Relaxed structures from a DFT study of an O dangling bond (backed by two Hf) near the interface of amorphous HfO2 on monolayer MoS2

They can include metastable forms and reference structures, such as a clean host or a free molecule. Learned potentials proposed many of the starting structures, and made any amorphous part.

A reaction's end (H8Hf46Mo16O96S32), relaxed in r2SCAN+rVV10:
198
Lattice="12.6898 0 0 0 10.9897 0 0 0 19.6023" pbc="T T T"
S 1.415 1.393 1.534
S 4.563 1.399 1.55
S 7.726 1.39 1.511
S 10.929 1.396 1.525
S 6.143 4.137 1.531
S 9.341 4.121 1.514
S 12.526 4.124 1.521
S 1.421 6.875 1.517
S 7.73 6.889 1.507
S 10.928 6.868 1.478
S 3.012 9.648 1.528
S 12.534 9.64 1.48
S 9.335 9.657 1.505
S 2.989 4.134 1.571
S 4.553 6.902 1.567
S 6.154 9.646 1.555
Mo 9.33 5.971 3.044
Mo 10.933 8.712 3.02
Mo 2.983 0.477 3.106
Mo 6.157 0.481 3.101
Mo 9.325 0.478 3.064
Mo 12.511 0.464 3.07
Mo 1.401 3.215 3.113
Mo 4.577 3.223 3.115
Mo 7.745 3.224 3.067
Mo 10.928 3.227 3.082
Mo 2.988 5.97 3.112
Mo 6.162 5.974 3.085
Mo 12.512 5.967 3.061
Mo 1.417 8.71 3.057
Mo 4.579 8.727 3.11
Mo 7.753 8.72 3.071
S 1.373 1.368 4.647
S 7.751 1.4 4.639
S 10.898 1.38 4.624
S 6.182 4.146 4.644
S 9.331 4.152 4.622
S 12.498 4.156 4.643
S 1.392 6.891 4.641
S 7.763 6.891 4.622
S 10.907 6.89 4.584
S 9.357 9.616 4.596
S 12.517 9.599 4.579
S 4.572 1.388 4.67
S 2.994 4.139 4.681
S 4.589 6.888 4.66
S 2.977 9.625 4.653
S 6.181 9.633 4.662
H 11.045 10.1 6.835
H 8.967 3.506 7.135
H 11.145 7.433 7.103
O 2.442 2.036 7.23
O 11.814 10.583 7.198
O 12.059 2.435 7.281
O 9.302 10.729 7.346
H 6.249 5.455 7.426
O 12.057 7.499 7.414
Hf 10.464 1.325 7.566
O 1.517 4.729 7.601
O 6.677 6.318 7.556
O 3.579 6.61 7.6
O 8.892 2.847 7.849
O 5.269 3.887 7.758
O 4.269 9.787 7.817
O 1.866 9.779 7.958
O 5.112 1.099 8.245
Hf 3.526 4.711 8.237
Hf 3.063 0.515 8.317
Hf 0.967 2.81 8.333
O 10.993 4.899 8.363
O 7.508 8.983 8.465
Hf 12.688 9.233 8.491
Hf 6.517 2.601 8.639
Hf 0.049 5.787 8.563
Hf 3.241 8.201 8.635
Hf 5.948 10.224 8.823
O 1.254 7.509 9.038
O 7.468 0.705 9.179
O 0.994 1.062 9.294
Hf 7.177 7.071 9.263
Hf 9.097 10.093 9.259
O 10.486 0.776 9.434
O 9.097 6.425 9.406
O 10.706 8.871 9.41
O 7.438 4.392 9.547
O 2.953 3.176 9.566
O 5.245 8.066 9.572
Hf 9.56 4.409 9.669
O 0.592 4.242 9.937
O 3.627 5.566 10.114
O 3.139 0.163 10.312
O 12.147 6.531 10.419
O 0.453 9.652 10.406
O 5.908 2.537 10.509
O 11.096 3.203 10.614
O 3.017 8.26 10.773
O 8.406 8.524 10.822
O 5.78 10.578 10.758
Hf 10.177 7.383 10.926
O 8.545 2.664 10.99
O 6.472 6.226 11.08
Hf 1.148 0.507 11.206
Hf 0.87 7.851 11.21
Hf 10.291 1.558 11.33
Hf 4.579 6.928 11.309
O 8.852 10.939 11.252
Hf 7.094 1.07 11.399
Hf 2.851 4.016 11.397
O 10.22 5.361 11.399
Hf 6.791 4.166 11.544
Hf 12.159 4.686 11.649
Hf 4.022 10.175 11.841
O 1.468 5.521 11.945
O 1.751 2.305 12.082
O 11.628 8.238 12.124
O 12.028 0.751 12.204
O 4.818 4.315 12.228
O 5.22 8.591 12.459
O 2.078 10.265 12.511
Hf 8.241 9.313 12.718
O 4.525 0.615 13.032
O 6.828 2.451 13.012
O 8.157 4.695 13.012
O 9.258 7.413 12.979
O 1.488 7.911 13.063
O 3.73 6.573 13.171
O 7.129 10.902 13.158
O 9.783 1.699 13.301
O 12.291 3.595 13.371
O 9.94 9.845 13.49
O 2.736 4.054 13.647
O 12.181 6.165 13.662
Hf 1.76 6.091 14.008
Hf 11.16 0.361 14.146
Hf 1.303 2.609 14.142
Hf 11.033 7.955 14.054
O 5.998 5.974 14.184
Hf 8.515 3.039 14.268
Hf 5.028 7.788 14.328
Hf 5.881 0.904 14.428
Hf 4.601 4.5 14.423
Hf 8.038 6.306 14.375
O 7.176 8.337 14.374
Hf 1.59 9.476 14.399
O 12.235 9.597 14.553
O 1.691 0.558 14.674
O 3.543 9.113 14.842
O 4.765 2.528 15.099
O 9.982 6.193 15.122
Hf 11.547 4.797 15.183
O 12.426 1.777 15.346
O 0.915 4.575 15.329
O 1.352 7.548 15.399
O 7.506 1.81 15.518
O 10.166 3.288 15.455
O 7.8 4.55 15.494
O 3.394 5.81 15.489
O 5.702 10.312 15.643
O 10.162 0.552 15.813
O 9.9 8.737 15.871
O 2.249 2.615 16.102
O 11.968 6.565 16.421
O 5.238 7.816 16.358
O 7.838 6.947 16.456
O 5.273 4.518 16.584
Hf 7.079 8.915 16.577
Hf 1.268 0.738 16.722
O 1.626 9.693 16.654
Hf 3.888 9.527 16.849
Hf 11.209 2.105 17.038
Hf 4.223 2.486 17.074
Hf 10.146 7.135 17.101
O 11.815 4.101 17.164
O 8.063 10.553 17.157
O 3.334 0.549 17.284
Hf 1.211 4.003 17.297
Hf 7.186 5.088 17.312
Hf 0.804 7.747 17.259
O 12.056 0.141 17.407
Hf 3.789 6.001 17.449
Hf 10.24 10.204 17.361
Hf 7.734 1.576 17.489
O 3.056 7.929 17.802
O 5.788 1.592 17.893
O 1.607 5.941 17.859
O 11.575 8.489 17.932
O 0.533 2.23 18.014
O 3.238 4.014 18.048
O 7.817 3.458 18.128
O 5.646 9.46 18.132
O 9.731 1.293 18.193
O 9.151 5.679 18.216
O 8.912 8.524 18.238
O 5.664 6.106 18.503
H 5.841 10.324 18.524
H 9.526 4.897 18.637
H 5.827 6.904 19.02
H 8.775 8.347 19.175

A reaction's end (H8Hf46Mo16O96S32), relaxed in r2SCAN+rVV10:
198
Lattice="12.6898 0 0 0 10.9897 0 0 0 19.6023" pbc="T T T"
S 1.374 1.396 1.54
S 4.521 1.403 1.544
S 7.691 1.398 1.505
S 10.897 1.405 1.532
S 6.105 4.14 1.523
S 9.308 4.126 1.514
S 12.489 4.129 1.524
S 1.381 6.886 1.519
S 7.694 6.889 1.496
S 10.895 6.874 1.479
S 12.498 9.648 1.487
S 2.967 9.654 1.53
S 6.109 9.652 1.545
S 9.303 9.666 1.507
S 2.947 4.138 1.566
S 4.513 6.907 1.558
Mo 9.293 5.976 3.041
Mo 10.905 8.715 3.025
Mo 2.946 0.482 3.108
Mo 6.118 0.488 3.092
Mo 9.287 0.492 3.064
Mo 12.474 0.468 3.081
Mo 1.364 3.22 3.114
Mo 4.539 3.228 3.108
Mo 7.707 3.231 3.062
Mo 10.892 3.236 3.088
Mo 2.951 5.975 3.108
Mo 6.122 5.979 3.075
Mo 12.477 5.973 3.064
Mo 1.375 8.719 3.066
Mo 4.538 8.731 3.105
Mo 7.707 8.72 3.056
S 7.707 1.409 4.633
S 10.861 1.388 4.634
S 6.141 4.154 4.637
S 9.29 4.161 4.622
S 12.465 4.164 4.647
S 1.359 6.895 4.643
S 7.721 6.896 4.612
S 10.869 6.892 4.585
S 9.314 9.613 4.567
S 12.474 9.608 4.6
S 1.339 1.375 4.653
S 4.538 1.396 4.666
S 2.96 4.145 4.676
S 4.552 6.892 4.654
S 2.942 9.63 4.655
S 6.143 9.639 4.652
H 9.014 10.11 6.679
H 11.224 7.438 6.995
H 9.005 3.405 7.15
O 2.472 2.04 7.219
O 12.045 2.576 7.329
O 11.876 10.663 7.26
O 9.127 10.793 7.35
H 6.278 5.429 7.415
O 12.11 7.515 7.369
Hf 10.705 1.197 7.547
O 6.69 6.302 7.539
O 1.569 4.764 7.603
O 3.617 6.623 7.617
O 5.306 3.875 7.777
O 4.286 9.795 7.813
O 8.93 2.809 7.915
O 1.883 9.78 7.959
Hf 3.078 0.518 8.314
O 5.148 1.089 8.254
Hf 1.02 2.853 8.336
Hf 3.573 4.729 8.259
O 10.994 4.986 8.34
Hf 12.637 9.291 8.404
O 7.545 8.973 8.472
Hf 0.079 5.82 8.562
Hf 3.233 8.22 8.63
Hf 6.569 2.589 8.651
Hf 5.958 10.209 8.841
O 1.275 7.511 9.053
O 7.478 0.673 9.243
O 1.016 1.11 9.291
Hf 7.181 7.039 9.254
O 10.451 0.713 9.442
O 9.092 6.43 9.419
O 10.684 8.846 9.406
Hf 9.078 10.058 9.403
O 2.957 3.196 9.571
O 7.453 4.404 9.551
Hf 9.586 4.398 9.607
O 5.275 8.083 9.567
O 0.568 4.257 9.898
O 3.681 5.554 10.144
O 3.145 0.178 10.316
O 12.171 6.545 10.44
O 0.42 9.703 10.356
O 5.927 2.538 10.515
O 11.103 3.189 10.576
O 3.036 8.29 10.76
O 8.42 8.537 10.846
O 5.769 10.572 10.774
Hf 10.193 7.351 10.938
O 8.538 2.652 11.005
O 6.481 6.225 11.089
Hf 1.143 0.52 11.187
Hf 0.858 7.933 11.173
Hf 10.291 1.567 11.32
Hf 4.597 6.966 11.296
O 8.856 10.931 11.312
Hf 7.083 1.064 11.422
Hf 2.917 3.997 11.432
O 10.237 5.337 11.377
Hf 6.826 4.162 11.549
Hf 12.181 4.673 11.631
Hf 4.016 10.187 11.853
O 1.494 5.437 11.957
O 1.77 2.303 12.084
O 11.623 8.264 12.126
O 12.029 0.759 12.2
O 4.862 4.261 12.268
O 5.22 8.602 12.481
O 2.052 10.245 12.486
Hf 8.246 9.3 12.759
O 4.522 0.623 13.048
O 6.841 2.437 13.034
O 8.181 4.682 13.027
O 9.266 7.395 12.986
O 1.494 7.888 13.032
O 3.742 6.555 13.138
O 7.12 10.882 13.179
O 9.794 1.695 13.3
O 12.295 3.58 13.363
O 9.942 9.834 13.52
O 12.183 6.153 13.642
O 2.77 4.027 13.673
Hf 1.777 6.075 13.985
Hf 11.169 0.358 14.139
Hf 1.313 2.597 14.135
Hf 11.049 7.943 14.059
O 6.012 5.96 14.188
Hf 8.525 3.023 14.279
Hf 5.018 7.755 14.331
Hf 5.886 0.892 14.446
Hf 4.63 4.473 14.435
Hf 8.047 6.291 14.387
O 7.179 8.323 14.39
Hf 1.594 9.456 14.38
O 12.244 9.588 14.554
O 1.699 0.543 14.664
O 3.55 9.106 14.833
O 4.779 2.51 15.128
O 9.989 6.173 15.128
Hf 11.559 4.784 15.165
O 12.436 1.764 15.345
O 0.929 4.567 15.317
O 1.364 7.537 15.376
O 7.515 1.795 15.535
O 10.177 3.276 15.459
O 7.804 4.534 15.507
O 3.429 5.829 15.47
O 5.702 10.307 15.666
O 10.173 0.541 15.812
O 9.909 8.719 15.876
O 2.255 2.599 16.103
O 11.981 6.566 16.393
O 5.24 7.805 16.359
O 7.845 6.935 16.469
O 5.281 4.51 16.596
Hf 7.08 8.9 16.583
O 1.634 9.68 16.642
Hf 1.271 0.724 16.712
Hf 3.892 9.52 16.844
Hf 11.216 2.097 17.035
Hf 4.225 2.468 17.092
Hf 10.162 7.117 17.101
O 11.824 4.099 17.155
Hf 0.816 7.738 17.24
O 8.07 10.537 17.167
O 3.335 0.536 17.293
Hf 1.217 3.992 17.287
Hf 7.192 5.077 17.323
O 12.065 0.128 17.408
Hf 3.798 5.997 17.44
Hf 10.25 10.191 17.356
Hf 7.739 1.562 17.504
O 1.616 5.933 17.842
O 3.061 7.922 17.798
O 5.792 1.578 17.915
O 11.595 8.47 17.93
O 0.535 2.221 18.008
O 3.241 4.007 18.046
O 7.819 3.445 18.143
O 5.648 9.437 18.14
O 9.739 1.285 18.194
O 9.165 5.664 18.221
O 8.938 8.51 18.247
O 5.667 6.109 18.508
H 5.844 10.302 18.531
H 9.54 4.874 18.628
H 5.827 6.929 18.991
H 8.81 8.334 19.184

A reaction's end (H8Hf46Mo16O96S32), relaxed in r2SCAN+rVV10:
198
Lattice="12.6898 0 0 0 10.9897 0 0 0 19.6023" pbc="T T T"
S 1.407 1.384 1.543
S 7.72 1.383 1.518
S 10.922 1.387 1.537
S 6.135 4.13 1.535
S 9.335 4.113 1.519
S 12.518 4.117 1.528
S 1.412 6.872 1.526
S 7.723 6.882 1.511
S 10.921 6.863 1.487
S 3 9.641 1.54
S 12.525 9.631 1.492
S 9.329 9.652 1.514
S 4.554 1.39 1.556
S 2.98 4.127 1.575
S 4.544 6.897 1.571
S 6.144 9.64 1.562
Mo 9.323 5.962 3.05
Mo 10.925 8.707 3.034
Mo 2.976 0.47 3.116
Mo 6.149 0.477 3.108
Mo 9.316 0.47 3.076
Mo 12.505 0.453 3.08
Mo 1.393 3.208 3.119
Mo 4.569 3.216 3.119
Mo 7.739 3.218 3.072
Mo 10.921 3.222 3.091
Mo 2.98 5.963 3.117
Mo 6.152 5.968 3.088
Mo 12.505 5.96 3.07
Mo 1.405 8.705 3.072
Mo 4.569 8.719 3.118
Mo 7.747 8.713 3.075
S 7.742 1.395 4.647
S 10.894 1.372 4.631
S 6.173 4.14 4.647
S 9.323 4.144 4.63
S 1.386 6.882 4.649
S 7.756 6.883 4.623
S 10.897 6.881 4.59
S 9.348 9.609 4.608
S 12.502 9.595 4.601
S 1.366 1.363 4.656
S 4.565 1.384 4.678
S 2.987 4.132 4.685
S 12.492 4.15 4.651
S 4.58 6.879 4.665
S 2.968 9.618 4.663
S 6.174 9.627 4.667
H 11.261 7.44 6.958
O 2.469 2.039 7.232
H 8.885 3.411 7.154
O 12.014 10.654 7.238
O 12.011 2.571 7.329
H 6.252 5.469 7.323
H 7.815 8.906 7.349
O 12.139 7.498 7.358
O 9.235 10.717 7.394
Hf 10.716 1.066 7.482
O 6.696 6.308 7.523
O 1.57 4.747 7.606
O 3.637 6.598 7.629
O 5.304 3.857 7.776
O 4.306 9.792 7.836
O 8.79 2.877 7.961
O 1.919 9.757 7.974
Hf 3.061 0.517 8.331
O 5.152 1.072 8.279
Hf 0.974 2.839 8.316
Hf 3.563 4.7 8.272
O 11.004 4.966 8.342
O 7.559 8.884 8.285
Hf 12.669 9.259 8.407
Hf 6.562 2.585 8.637
Hf 0.083 5.807 8.556
Hf 3.255 8.202 8.629
Hf 5.948 10.209 8.876
O 1.296 7.492 9.056
O 7.469 0.626 9.222
O 1.036 1.103 9.288
Hf 7.173 6.824 9.334
Hf 9.164 10.12 9.296
O 10.547 0.707 9.444
O 9.128 6.441 9.356
O 10.722 8.836 9.393
O 2.967 3.194 9.593
Hf 9.583 4.389 9.593
O 7.403 4.556 9.596
O 5.348 8.069 9.579
O 0.57 4.249 9.902
O 3.71 5.552 10.156
O 3.147 0.193 10.335
O 12.165 6.548 10.423
O 0.442 9.692 10.359
O 5.948 2.547 10.503
O 11.095 3.208 10.579
O 3.05 8.307 10.747
O 8.345 8.54 10.732
O 5.753 10.589 10.79
O 8.534 2.667 10.923
Hf 10.184 7.375 10.89
Hf 1.137 0.522 11.187
O 6.457 6.223 11.215
Hf 0.858 7.917 11.175
Hf 10.3 1.571 11.299
Hf 4.578 6.995 11.313
O 8.868 10.94 11.277
Hf 7.108 1.064 11.404
Hf 2.906 4 11.44
O 10.223 5.362 11.353
Hf 6.803 4.155 11.591
Hf 12.168 4.69 11.624
O 1.484 5.465 11.947
Hf 4 10.213 11.883
O 1.761 2.305 12.091
O 11.614 8.262 12.103
O 12.022 0.767 12.197
O 4.847 4.207 12.302
O 5.2 8.624 12.494
O 2.041 10.257 12.498
Hf 8.217 9.294 12.685
O 9.236 7.411 12.929
O 6.867 2.428 13.018
O 8.19 4.676 13.03
O 1.501 7.898 13.03
O 4.504 0.651 13.067
O 3.74 6.549 13.14
O 7.111 10.878 13.154
O 9.778 1.71 13.274
O 12.288 3.603 13.359
O 9.907 9.835 13.485
O 12.179 6.176 13.646
O 2.74 4.046 13.68
Hf 1.759 6.083 13.987
Hf 11.014 7.961 14.026
Hf 11.137 0.357 14.125
Hf 1.294 2.601 14.136
O 5.999 5.954 14.202
Hf 8.529 3.029 14.291
Hf 5.014 7.759 14.338
Hf 5.894 0.899 14.439
Hf 4.605 4.478 14.449
Hf 8.033 6.301 14.372
O 7.169 8.324 14.363
Hf 1.576 9.462 14.389
O 12.221 9.595 14.527
O 1.691 0.545 14.67
O 3.535 9.102 14.837
O 4.779 2.514 15.13
O 9.981 6.205 15.099
Hf 11.551 4.804 15.168
O 12.42 1.764 15.332
O 0.914 4.579 15.325
O 1.33 7.543 15.379
O 7.508 1.807 15.539
O 10.177 3.289 15.453
O 7.803 4.549 15.504
O 3.411 5.847 15.478
O 5.699 10.312 15.649
O 10.154 0.553 15.8
O 9.896 8.738 15.862
O 2.244 2.606 16.1
O 11.962 6.549 16.425
O 5.239 7.818 16.36
O 7.839 6.948 16.453
O 5.267 4.518 16.599
Hf 7.076 8.914 16.573
O 1.617 9.683 16.643
Hf 1.261 0.727 16.711
Hf 3.882 9.522 16.844
Hf 11.209 2.101 17.029
Hf 4.215 2.468 17.092
Hf 10.144 7.134 17.09
O 11.814 4.095 17.156
Hf 0.798 7.739 17.246
O 8.058 10.552 17.16
O 3.325 0.538 17.29
Hf 1.204 3.995 17.291
Hf 7.182 5.091 17.318
Hf 10.235 10.202 17.349
O 12.05 0.134 17.394
Hf 3.784 5.997 17.448
Hf 7.728 1.574 17.511
O 1.606 5.936 17.849
O 3.05 7.926 17.796
O 5.781 1.583 17.919
O 11.575 8.485 17.919
O 0.526 2.22 18.006
O 3.229 4.007 18.047
O 7.806 3.459 18.139
O 5.643 9.453 18.131
O 9.73 1.295 18.188
O 9.154 5.676 18.209
O 8.916 8.523 18.235
O 5.659 6.118 18.505
H 5.835 10.318 18.526
H 9.533 4.894 18.627
H 5.818 6.93 19.001
H 8.787 8.351 19.174

A reaction's end (H8Hf46Mo16O96S32), relaxed in HSE06+D3(BJ):
198
Lattice="12.6898 0 0 0 10.9897 0 0 0 19.6023" pbc="T T T"
S 7.624 1.391 1.538
S 6.036 4.131 1.544
S 9.233 4.124 1.547
S 12.405 4.124 1.549
S 1.299 6.878 1.536
S 7.624 6.885 1.528
S 10.816 6.871 1.517
S 2.887 9.645 1.544
S 12.413 9.643 1.517
S 9.222 9.656 1.549
S 1.292 1.387 1.558
S 4.449 1.392 1.557
S 10.818 1.399 1.568
S 2.869 4.127 1.573
S 4.442 6.897 1.567
S 6.037 9.642 1.562
Mo 10.827 8.71 3.043
Mo 2.87 0.475 3.1
Mo 6.043 0.478 3.091
Mo 9.211 0.485 3.081
Mo 12.4 0.462 3.089
Mo 1.288 3.213 3.108
Mo 4.462 3.22 3.097
Mo 7.632 3.224 3.071
Mo 10.816 3.231 3.099
Mo 2.874 5.966 3.093
Mo 6.046 5.97 3.075
Mo 9.217 5.971 3.058
Mo 12.401 5.966 3.069
Mo 1.298 8.712 3.064
Mo 4.46 8.723 3.095
Mo 7.626 8.712 3.068
S 1.275 1.372 4.632
S 4.46 1.389 4.636
S 7.625 1.401 4.62
S 10.793 1.384 4.624
S 2.885 4.138 4.64
S 6.056 4.145 4.615
S 9.213 4.153 4.614
S 12.397 4.158 4.629
S 1.291 6.887 4.616
S 4.469 6.883 4.623
S 7.636 6.887 4.602
S 10.799 6.885 4.581
S 2.867 9.623 4.626
S 6.055 9.631 4.63
S 9.231 9.605 4.566
S 12.405 9.603 4.587
H 9.037 10.123 6.672
H 11.27 7.44 6.946
H 9.018 3.409 7.137
O 2.478 2.037 7.215
O 12.057 2.577 7.33
O 12.138 7.525 7.348
O 11.888 10.67 7.255
O 9.147 10.794 7.349
H 6.294 5.438 7.449
Hf 10.72 1.202 7.542
O 1.589 4.773 7.612
O 6.721 6.301 7.555
O 3.625 6.629 7.644
O 5.32 3.893 7.8
O 4.295 9.81 7.819
O 8.951 2.819 7.9
O 1.893 9.791 7.951
Hf 3.083 0.526 8.312
O 5.161 1.099 8.254
Hf 1.035 2.865 8.329
Hf 3.588 4.74 8.287
O 11.001 5.018 8.331
Hf 12.647 9.298 8.394
O 7.554 8.993 8.482
Hf 0.091 5.832 8.56
Hf 3.238 8.24 8.624
Hf 6.58 2.599 8.659
Hf 5.967 10.229 8.842
O 1.277 7.533 9.051
O 7.489 0.68 9.246
O 1.049 1.126 9.294
Hf 7.198 7.064 9.258
O 10.46 0.719 9.437
O 9.096 6.433 9.433
O 10.7 8.847 9.399
Hf 9.098 10.065 9.401
O 2.954 3.217 9.582
O 7.487 4.377 9.563
Hf 9.612 4.41 9.6
O 5.29 8.094 9.565
O 0.544 4.263 9.873
O 3.713 5.539 10.176
O 3.162 0.178 10.316
O 0.433 9.72 10.346
O 12.204 6.552 10.446
O 5.95 2.54 10.525
O 11.102 3.197 10.583
O 3.051 8.291 10.743
O 8.451 8.543 10.849
O 5.785 10.574 10.774
Hf 10.219 7.354 10.931
O 8.551 2.64 11.03
O 6.486 6.219 11.071
Hf 1.17 0.527 11.184
Hf 0.873 7.959 11.169
Hf 10.305 1.569 11.32
Hf 4.614 6.985 11.285
O 8.875 10.931 11.309
Hf 7.103 1.064 11.426
O 10.267 5.348 11.368
Hf 2.968 3.985 11.461
Hf 6.855 4.158 11.558
Hf 12.206 4.674 11.626
Hf 4.039 10.202 11.857
O 1.52 5.395 11.963
O 1.807 2.296 12.095
O 11.645 8.267 12.118
O 12.051 0.77 12.19
O 4.904 4.233 12.297
O 5.216 8.604 12.484
O 2.072 10.238 12.476
Hf 8.28 9.305 12.76
O 4.558 0.635 13.042
O 6.875 2.43 13.045
O 8.203 4.685 13.037
O 9.292 7.404 12.987
O 1.528 7.877 13.018
O 3.776 6.536 13.129
O 7.142 10.876 13.173
O 9.825 1.698 13.3
O 12.328 3.586 13.36
O 9.972 9.838 13.519
O 12.213 6.158 13.65
O 2.805 4.022 13.684
Hf 1.802 6.07 13.976
Hf 11.074 7.952 14.048
Hf 11.203 0.362 14.129
Hf 1.339 2.599 14.135
O 6.045 5.963 14.195
Hf 8.56 3.027 14.281
Hf 5.037 7.746 14.326
Hf 5.92 0.903 14.44
Hf 4.661 4.478 14.443
Hf 8.079 6.297 14.399
O 7.201 8.323 14.385
Hf 1.62 9.449 14.373
O 12.276 9.595 14.524
O 1.718 0.535 14.66
O 3.575 9.101 14.828
O 4.813 2.511 15.138
O 10.027 6.191 15.131
Hf 11.594 4.79 15.168
O 12.467 1.761 15.337
O 0.961 4.559 15.313
O 10.213 3.284 15.448
O 1.367 7.536 15.362
O 7.548 1.799 15.535
O 7.843 4.546 15.513
O 3.459 5.842 15.464
O 5.726 10.314 15.657
O 10.213 0.54 15.804
O 9.986 8.715 15.874
O 2.282 2.588 16.099
O 12.017 6.524 16.436
O 5.259 7.818 16.354
O 7.87 6.956 16.478
O 5.309 4.522 16.593
Hf 7.08 8.916 16.573
O 1.666 9.674 16.63
Hf 1.302 0.718 16.704
Hf 3.908 9.51 16.837
Hf 11.252 2.087 17.025
Hf 4.253 2.452 17.094
O 11.862 4.073 17.148
Hf 10.211 7.123 17.111
Hf 0.854 7.722 17.237
O 8.102 10.526 17.158
O 3.359 0.53 17.291
Hf 1.247 3.979 17.281
Hf 7.224 5.083 17.326
Hf 10.291 10.19 17.341
O 12.097 0.129 17.403
Hf 3.822 5.985 17.439
Hf 7.77 1.558 17.501
O 1.661 5.916 17.842
O 3.08 7.913 17.792
O 5.824 1.57 17.914
O 11.659 8.463 17.924
O 0.574 2.21 18
O 3.272 3.993 18.036
O 7.837 3.442 18.133
O 5.663 9.463 18.131
O 9.767 1.281 18.179
O 9.193 5.665 18.218
O 9.032 8.528 18.265
O 5.685 6.092 18.515
H 5.844 10.34 18.49
H 9.563 4.878 18.624
H 5.846 6.871 19.052
H 8.935 8.406 19.209
